compound & space group & system & theory & remark & result \\
\hline
PtAgF4 & Fmmm & Cd substituting for Ag, 1 in 4 & DFT-r2SCAN & - & mean density of states in a window of roughly ±0.4 eV centred on E$_F$ 0.916 states/eV per atom \\
MnFe3Pt & Fmm2 & - & DFT-r2SCAN & doubtful: the cells may differ in a second way, such as a distortion that only some of them made, so their differences needn't come from the stated change & mean density of states in a window of roughly ±0.4 eV centred on E$_F$ 0.543 states/eV per atom; spin polarisation near the Fermi level -24.39 %; maximum spin magnetic moment on a single atom 3.498 μB \\
CaPd$_2$NiGa$_4$ & #166 & Co$_{\mathrm{Pd}}$, substitution level 1/8 & DFT-HSE06 & - & mean density of states in a window of roughly ±0.4 eV centred on E$_F$ 0.321 states/eV per atom \\
YZrZn & Cmcm & neutral Zr interstitial, 36-atom cell & DFT-HSE06 & - & mean density of states in a window of roughly ±0.4 eV centred on E$_F$ 0.663 states/eV per atom \\
VCo3 & Pm-3m & Au substituting for Co, 1 in 24 & rev-vdW-DF2 & - & mean density of states in a window of roughly ±0.4 eV centred on E$_F$ 0.999 states/eV per atom \\
Ca$_3$AuIn$_3$Ge$_2$ & #157 & neutral V$_{\mathrm{In}}$, cell size N$_{atoms}$ = 27 & DFT-r2SCAN & - & mean density of states in a window of roughly ±0.4 eV centred on E$_F$ 0.264 states/eV per atom \\
VCr$_4$Al & #216 & - & BEEF-vdW & - & mean density of states in a window of roughly ±0.4 eV centred on E$_F$ 0.667 states/eV per atom \\
CoAgAl$_2$ & #225 & - & DFT-PBEsol & - & mean density of states in a window of roughly ±0.4 eV centred on E$_F$ 0.571 states/eV per atom \\
Ta$_4$W$_5$ & #139 & vanadium-on-W substitution (next to 8 W), substitution level 1/15 & r²SCAN+SOC & - & mean density of states in a window of roughly ±0.4 eV centred on E$_F$ 0.736 states/eV per atom \\
CaIrSn$_3$ & #107 & neutral H$_{\mathrm{i}}$, cell size N$_{atoms}$ = 25 & DFT-PBEsol & - & mean density of states in a window of roughly ±0.4 eV centred on E$_F$ 0.344 states/eV per atom \\
LaCo$_2$Pt$_3$ & #65 & - & DFT-HSE06 & - & mean density of states in a window of roughly ±0.4 eV centred on E$_F$ 0.349 states/eV per atom; spin polarisation near the Fermi level -36.55 %; maximum spin magnetic moment on a single atom 2.318 μB \\
AlNb2C & Cm & - & DFT (LDA) & doubtful: the average over energy may be far from the value at the Fermi level itself, and can even change the other way & mean density of states in a window of roughly ±0.4 eV centred on E$_F$ 0.355 states/eV per atom \\
Zr$_3$SiN & #63 & - & DFT-PBEsol & - & mean density of states in a window of roughly ±0.4 eV centred on E$_F$ 0.500 states/eV per atom \\
Ca$_3$MgLa$_2$Pt$_4$ & #21 & - & DFT-HSE06 & - & mean density of states in a window of roughly ±0.4 eV centred on E$_F$ 0.466 states/eV per atom \\
Ti$_2$MoAl$_2$ & #2 & - & DFT-r2SCAN & - & mean density of states in a window of roughly ±0.4 eV centred on E$_F$ 0.682 states/eV per atom \\
δ-Pd$_2$Al$_3$ & - & Si$_{\mathrm{Pd}}$, substitution level 1/18 & BLYP & - & mean density of states in a window of roughly ±0.4 eV centred on E$_F$ 0.219 states/eV per atom \\